DFT results

Q: What does r²SCAN+rVV10 give for Pd4Pt5 (I4/mmm)?
A: The plasma frequency along a is 6.71 eV, the plasma frequency along b is 6.71 eV, the plasma frequency along c is 6.69 eV and the highest plasma frequency of any direction is 6.71 eV.

Task: estimate the r2SCAN result for MgHgSn2P4 (I-4).
Answer: bulk modulus 64 GPa

Task: estimate the r²SCAN+U result for the (1 1 0) surface plane of monoclinic Mn(BF4)F (C2/c).
Answer: ionization energy 8.08 eV

Task: estimate the Boltzmann equation in r²SCAN result for ScAl3N4 (Cm).
Answer: share of the lattice thermal conductivity that is tunnelling between modes at 300 K by the Boltzmann equation in r2SCAN 0.00 %, ratio of the best direction's lattice thermal conductivity to the worst's at 300 K by the Boltzmann equation in r2SCAN 1.50, lattice thermal conductivity in r2SCAN at 300 K in the worst direction 72.6 W/(m K), mean width of the phonons, as a share of their frequency, at 300 K by the Boltzmann equation in r2SCAN 0.30 % and mean lattice thermal conductivity at 300 K by the Boltzmann equation in r2SCAN 86.29 W/(m K)

Q: What does r2SCAN give for the (11-24) surface plane of hexagonal intermetallic PrZnGa (P63/mmc)?
A: The work function is 3.47 eV.

Task: estimate the r2SCAN result for omega-RhCu2Al7.
Answer: shear modulus 75 GPa and Young's modulus 188 GPa

Task: estimate the r2SCAN result for monoclinic yttrium zirconium nitride (Y4ZrN5) (C2/m).
Answer: bulk modulus 186 GPa

Q: What does r2SCAN give for orthorhombic SrGa2B2O7 (Cmcm)?
A: The density is 4.29 g/cm³, the energy above competing phases is 5 meV/atom and the cohesive energy is 5.88 eV/atom.

Task: estimate the r2SCAN result for hexagonal intermetallic ReIr3 (P63/mmc).
Answer: magnetic moment 0.00 μB per atom

Task: estimate the Boltzmann equation in r²SCAN result for monoclinic radium gallium nitride (Ra3Ga3N5) (C2/c).
Answer: share of the lattice thermal conductivity that is tunnelling between modes at 300 K by the Boltzmann equation in r2SCAN 23.19 % and mean width of the phonons, as a share of their frequency, in r2SCAN at 300 K 2.2 %

Task: estimate the r2SCAN result for triclinic lutetium zirconium oxide (Lu4Zr3O12) (P-1).
Answer: calculated least direct gap 4.64 eV

Task: estimate the r²SCAN+rVV10 result for chalcopyrite BeSiAs2.
Answer: lattice thermal conductivity along a at 300 K by the Boltzmann equation in r2SCAN 126.28 W/(m K), lattice thermal conductivity along b at 300 K by the Boltzmann equation in r2SCAN 126.28 W/(m K), lattice thermal conductivity along c at 300 K by the Boltzmann equation in r2SCAN 128.71 W/(m K), free path beyond which half of the heat is carried at 300 K by the Boltzmann equation in r2SCAN 395.6 nm, mean lattice thermal conductivity with one isotope of each element at 300 K by the Boltzmann equation in r2SCAN 128.27 W/(m K) and share of the heat-carrying phonons' scattering that is by four-phonon collisions at 300 K by the Boltzmann equation in r2SCAN 14.1 %

Q: What does r2SCAN give for UCo2Ga (P21/m)?
A: The largest atomic moment is 1.21 μB, the magnetisation is 0.00 T and the size of the spin polarisation at Fermi level is 0.00 %.

Q: What does HSE06 give for rhombohedral copper niobium oxide (CuNbO3) (R3c) (remark: with a line 85% as strong at 522 cm⁻¹)?
A: The frequency of the strongest infrared line in HSE06 is 317 cm⁻¹.

Task: estimate the HSE06+D3 result for LiPbCl3 (Cmc21).
Answer: magnetic moment 0.00 μB per atom

Task: estimate the r2SCAN result for La6CoPb2 (Fm-3m).
Answer: density 7.61 g/cm³, energy above competing phases -6 meV/atom, cohesive energy 4.24 eV/atom and states at Fermi level 0.59 per eV per atom

Q: What does HSE06 give for wurtzite-derived Mg2PN3?
A: The calculated least direct gap is 5.78 eV.

Task: estimate the r2SCAN result for cubic vanadium manganese silicide (V6MnSi) (Pm-3).
Answer: magnetic moment 0.01 μB per atom

Task: estimate the r²SCAN+rVV10 result for trigonal calcium aluminum selenide (Ca2Al2Se5) (P-3m1).
Answer: volume 25.7 Å³ per atom

Q: What does r2SCAN give for the (01-12) surface plane of rhombohedral thulium titanium nitride (Tm5Ti3N8) (R-3m)?
A: The surface energy is 1.25 J/m².

Task: estimate the r2SCAN result for TiNiSi-type MnNiGe.
Answer: volume 13.2 Å³ per atom

Task: estimate the r²SCAN+U result for monoclinic calcium chromium niobium oxide (Ca2CrNbO6) (P21/c).
Answer: volume 11.5 Å³ per atom

Task: estimate the r²SCAN+D4 result for LiTaF6 (R-3).
Answer: shear modulus 21 GPa and Young's modulus 44 GPa

Q: What does r2SCAN give for the (1 1 0) surface plane of orthorhombic strontium thorium oxide (Sr2ThO4) (Pbam)?
A: The surface energy is 1.00 J/m².

Q: What does r²SCAN+rVV10 give for the (1 0 0) surface plane of monoclinic intermetallic La3Mg7In4 (C2/m)?
A: The work function is 3.11 eV.

Task: estimate the r2SCAN result for the (112) surface of Ni2B (I4/mcm) (no spin).
Answer: surface energy 2.51 J/m²

Task: estimate the r²SCAN's bands fitted to HSE06's (with spin-orbit coupling) result for trigonal ordered MoTe0.5Se1.5 (P3m1).
Answer: band gap of the bands used, in HSE06 with spin-orbit coupling 1.02 eV

Task: estimate the HSE06 result for rhombohedral lithium lutetium oxide (Li3LuO3) (R-3).
Answer: lattice thermal conductivity along a at 300 K by the Boltzmann equation in HSE06 4.21 W/(m K), lattice thermal conductivity along b at 300 K by the Boltzmann equation in HSE06 4.21 W/(m K), lattice thermal conductivity along c at 300 K by the Boltzmann equation in HSE06 3.57 W/(m K), free path beyond which half of the heat is carried at 300 K by the Boltzmann equation in HSE06 46.3 nm, mean lattice thermal conductivity with one isotope of each element at 300 K by the Boltzmann equation in HSE06 4.01 W/(m K) and share of the heat-carrying phonons' scattering that is by four-phonon collisions at 300 K by the Boltzmann equation in HSE06 6.0 %

Q: What does r²SCAN+rVV10, harmonic give for tetragonal yttrium gold telluride (Y5AuTe4) (I4/m) (element: Au)?
A: The root-mean-square displacement of Au along one axis at 298 K by r2SCAN is 0.091 Å.

Task: estimate the r²SCAN+rVV10 result for the (1 1 1) surface plane of orthorhombic praseodymium gallium telluride (PrGaTe2) (Cmcm).
Answer: work function 3.49 eV

Q: What does r²SCAN+rVV10 give for monoclinic CaBr2·2H2O (C2/m)?
A: The magnetic moment is 0.00 μB per atom.

Q: What does Boltzmann equation in r²SCAN give for chalcopyrite magnesium silicon arsenide?
A: The share of the lattice thermal conductivity that is tunnelling between modes at 300 K by the Boltzmann equation in r2SCAN is 1.00 %, the ratio of the best direction's lattice thermal conductivity to the worst's at 300 K by the Boltzmann equation in r2SCAN is 1.01, the lattice thermal conductivity in its worst direction at 300 K by the Boltzmann equation in r2SCAN is 21.06 W/(m K), the mean width of the phonons, as a share of their frequency, at 300 K by the Boltzmann equation in r2SCAN is 0.50 % and the mean lattice thermal conductivity at 300 K by the Boltzmann equation in r2SCAN is 21.16 W/(m K).